Q: What does vdW-DF-cx give for Cd4Se3O [P-43m]?
A: The formation energy from the elements is -0.61 eV/atom.

Q: What does r²SCAN give for rhombohedral Al₂BiSe [R-3m, #166]?
A: The formation energy from the elements is -0.08 eV/atom.

Task: estimate the r²SCAN result for tetragonal GaAl₄N₂P₃ [I-4m2, #119].
Answer: formation energy from the elements -0.77 eV/atom

Task: estimate the mBEEF result for cubic La₃GaO [Pm-3m, #221] (remark: doubtful: it includes the strain energy of another functional's geometry).
Answer: formation energy from the elements -1.49 eV/atom

Q: What does rMS-RPBEl give for triclinic AgInSnTe₃Se [P1, #1] (remark: doubtful: it includes the strain energy of another functional's geometry)?
A: The formation energy from the elements is -0.24 eV/atom.

Q: What does HSE06 give for TlMgScCl6 [P312]?
A: The formation energy from the elements is -1.98 eV/atom.

Q: What does MS-PBEl give for tetragonal Cs₄OI₂ [I4/mmm, #139]?
A: The formation energy from the elements is -1.37 eV/atom.

Task: estimate the LDA result for monoclinic La₂Ag₃Ga [Cm, #8] (remark: doubtful: it includes the strain energy of another functional's geometry).
Answer: formation energy from the elements -0.39 eV/atom

Q: What does LDA give for triclinic Ag₂Zn₂AlGaSe₆ [P1, #1] (remark: doubtful: it includes the strain energy of another functional's geometry)?
A: The formation energy from the elements is -0.50 eV/atom.

Task: estimate the vdW-DF2 result for orthorhombic GaAlP₂ [Pmm2, #25] (remark: doubtful: it includes the strain energy of another functional's geometry).
Answer: formation energy from the elements -0.61 eV/atom

Task: estimate the LDA result for monoclinic Mg₂Cd₃SeS₄ [Cm, #8].
Answer: formation energy from the elements -0.96 eV/atom

Q: What does RPA@r²SCAN give for tetragonal CaSiO₂S [P4mm, #99]?
A: The formation energy from the elements is -2.48 eV/atom.

Q: What does TPSS give for cubic InGeSb [P2₁3, #198] (remark: doubtful: it includes the strain energy of another functional's geometry)?
A: The formation energy from the elements is 0.21 eV/atom.

Task: estimate the r²SCAN result for orthorhombic SrB₂Te₄ [Cccm, #66].
Answer: formation energy from the elements -0.38 eV/atom

Task: estimate the PET-OMat-S (machine-learned potential) result for IrAgSn4 [P4/mmm].
Answer: formation energy from the elements -0.11 eV/atom

Q: What does optB88-vdW give for monoclinic Sr₆SeSTe₄ [C2/m, #12] (remark: doubtful: it includes the strain energy of another functional's geometry)?
A: The formation energy from the elements is -1.97 eV/atom.

Task: estimate the LDA result for tetragonal K₂LiIrCl₆ [I4/m, #87] (remark: doubtful: it includes the strain energy of another functional's geometry).
Answer: formation energy from the elements -1.55 eV/atom

Task: estimate the LDA result for tetragonal Mn₃Fe₂ [P4/mmm, #123] (remark: doubtful: it includes the strain energy of another functional's geometry).
Answer: formation energy from the elements 0.10 eV/atom

Task: estimate the r²SCAN+D3(BJ) result for orthorhombic Ba₃CdO₄ [Cmmm, #65].
Answer: formation energy from the elements -2.34 eV/atom

Q: What does LDA give for cubic Sr₃MgGe₂ [Pn-3m, #224] (remark: doubtful: it includes the strain energy of another functional's geometry)?
A: The formation energy from the elements is -0.40 eV/atom.

Q: What does PBEsol give for tetragonal AgInSiSe₄ [I-4, #82]?
A: The formation energy from the elements is -0.41 eV/atom.

Task: estimate the PET-OMat-S (machine-learned potential) result for hexagonal BaPt₃Ge₂ [P6/mmm, #191] (remark: doubtful: it relaxed to a cell whose proportions differ from the given one's by over 8%).
Answer: formation energy from the elements -0.65 eV/atom

Q: What does LDA give for ZrMo2Se8 [P-3m1]?
A: The formation energy from the elements is -0.22 eV/atom.

Task: estimate the LDA result for tetragonal Ti₂ZrVGe₂ [P-4m2, #115].
Answer: formation energy from the elements -0.54 eV/atom